monoclinic hafnium oxide (P2$_1$/c, no. 14), silver interstitial defect, N↑ − N↓ equivalent to 0 μB at q = +3 and 1 μB at q = +2 by DFT-r2SCAN (remark: such values missed their lab check) -> emission bandwidth at 0 K for electron capture by a center of charge +3 0.57 eV
free pair of neutral cadmium and antimony atoms, spin-polarized (unrestricted), lowest state found by scalar-relativistic MP2 (remark: unlike r2SCAN's) -> number of spin-up minus spin-down electrons with the atoms 2.4 Å apart 3
SiF$_3$CH$_3$ adsorbed on Si-terminated t-WSi$_2$(112) by rev-vdW-DF2 -> internal C-H bond length of the adsorbate 1.10 Å, internal C-Si bond length of the adsorbate 1.83 Å, internal Si-F bond length of the adsorbate 1.59 Å
OH-terminated amorphous SiO$_2$ (4.1 OH nm⁻²), reaction O-[C4H12NSi]* + Hf(OiPr)4 → O-Hf(OiPr)3* + [C4H12NSi]OiPr (Hf(OiPr)4 = tetraisopropoxohafnium) at a full inhibitor layer of bis(dimethylamino)dimethylsilane (bound by SiMe2(NMe2)2 + H* → SiC4H12N* + C2H7N; 2.1 per nm²), less one molecule per cell,, supercell area 1.45 nm², p$_{gas}$ = 10 Pa by transition-state theory on HSE06-D3(BJ)//r2SCAN+rVV10 (remark: not checked against measurements; an unconfirmed saddle; crowded by its periodic images; one patch of a glass that a learned potential made; the reference layer relaxed to a lower form; the slab has a lower form; with estimated vibrations) -> log₁₀ of the net reaction rate per surface site (s⁻¹) at 150 °C, side reactions ignored -12.1, log₁₀ of the net reaction rate per surface site (s⁻¹) at 250 °C, side reactions ignored -10.7, log₁₀ of the net reaction rate per surface site (s⁻¹) at 350 °C, side reactions ignored -9.7
amorphous In-Ga mixed oxide with a molar In-to-Ga ratio of 2:1, metal with the most spin at an O vacancy (charge +1) by HSE06 on r2SCAN geometries (remark: not checked against measurements; a learned potential made the glass; this method's Ga and In couplings were 30 to 70% too small in two measured radicals; the isotropic part lacks core polarization; such forms are almost never the stable ones; most sites may ionize in a larger cell) -> isotropic ⁶⁹Ga hyperfine coupling (mean over 6 sites where that is Ga) 1759 MHz, isotropic ⁶⁹Ga hyperfine coupling (lowest of 6 sites where that is Ga) 1134 MHz, isotropic ⁶⁹Ga hyperfine coupling (highest of 6 sites where that is Ga) 2607 MHz, scatter (1σ) of the isotropic ⁶⁹Ga hyperfine coupling (over 6 sites where that is Ga) 584 MHz
clean m-ZrO$_2$(-111), ligand transfer O* + CCl4 → O-CCl3* + Cl*, which hands Cl to a top Zr atom (originally bonded to 6 O), cell area 1.33 nm² by HSE06-D3(BJ)//r2SCAN+rVV10 (remark: not checked against measurements; the ligand ends on another atom) -> reaction energy from the separated reactants to the product -3.38 eV
gaseous SnF, name: tin monofluoride by ωB97M-V//ωB97X-D3(BJ) (remark: not checked against measurements) -> vertical ionization energy 7.29 eV, first adiabatic ionization energy 7.23 eV, EA_vert 0.97 eV, EA_ad 1.05 eV, anion vertical detachment energy 1.10 eV
reactant complex of the gas-phase oxidative addition Ir(acac)(CO) + HCl → IrH(acac)Cl(CO), singlet; acac: acetylacetonate by ωB97M-V//ωB97X-D3(BJ) (remark: not checked against measurements) -> relative enthalpy ΔH at 298 K (isolated reactants taken as zero) -99.3 kJ/mol